CaNiAgGe (space group P4/nmm) by PBEsol => volume 19.1 Å³/atom
AgCsTeS₃ (space group P2₁/c) by PBEsol => formation energy -0.45 eV/atom